Simulation summary

| compound | functional | remark | result |
|---|---|---|---|
| tetragonal BaTiO$_{3}$(110)/double perovskite Ca$_{3}$WO$_{6}$(010), fit 2 | r²SCAN+rVV10 | - | W$_{sep}$ 2.46 J/m^2; shortest interatomic distance across the interface 1.86 Å; interface dipole barrier 0.0346 eV |
| cubic NaF(100)/tetragonal ZnP$_{2}$(001) | r²SCAN+rVV10 | - | W$_{sep}$ 0.323 J/m^2; shortest interatomic distance across the interface 2.04 Å; interface dipole barrier -1.53 eV |
| Ni(001) on KTaO3(110) (cubic perovskite structure) | r²SCAN+rVV10 | this method failed a lab check: a work of adhesion's change between two substrates | W$_{sep}$ 1.36 J/m^2; adhesion energy W$_{ad}$ (capped at twice the metal's surface energy) 1.36 J/m^2; wetting angle θ 122 deg |
| tetragonal CdZnTe$_{2}$(100) [zincblende (110)]/chalcopyrite MgGeP$_{2}$(110) | r²SCAN+rVV10 | - | W$_{sep}$ 0.661 J/m^2; shortest interatomic distance across the interface 2.29 Å; interface dipole barrier -0.237 eV |
| rhombohedral RbLuO$_{2}$(10$\bar{1}$4)/rhombohedral KLuS$_{2}$(10$\bar{1}$4), fit 3 | r²SCAN+rVV10 | - | W$_{sep}$ 0.760 J/m^2; shortest interatomic distance across the interface 2.11 Å; interface dipole barrier -1.52 eV |
| Pm-3m YAg(110) on Pnma TiSi(110) | r²SCAN+rVV10 | - | W$_{sep}$ 2.50 J/m^2; shortest interatomic distance across the interface 2.51 Å; contact potential difference Φ(YAg) − Φ(TiSi) -0.737 eV |
| cubic LaPt$_{2}$(110)/rhombohedral KHoS$_{2}$(10$\bar{1}$4) | r²SCAN+rVV10 | this method failed a lab check: work of separation | W$_{sep}$ 1.37 J/m^2 |
| tetragonal ZnF$_{2}$(101)/rhombohedral LiRhO$_{2}$(10$\bar{1}$4) | r²SCAN+rVV10 | - | W$_{sep}$ 1.17 J/m^2; shortest interatomic distance across the interface 1.90 Å; interface dipole barrier 0.676 eV |